gaseous CH2FI, name: fluoroiodomethane / ωB97X-D3(BJ) / zero-point vibrational energy: 0.823 eV / lowest harmonic frequency: 279 cm-1 / largest harmonic wavenumber: 3207 cm-1
gaseous Te(SiMe3)⁺, triplet, cation of: (trimethylsilyl)tellurium / ωB97X-D3(BJ) / zero-point vibrational energy: 3.051 eV
gaseous c-Si6H12⁻, doublet, anion of: cyclohexasilane / ωB97X-D3(BJ) / zero-point vibrational energy: 2.742 eV
gaseous RhH(OAc)2, name: bis(acetato)hydridorhodium / ωB97X-D3(BJ) / zero-point vibrational energy: 3.076 eV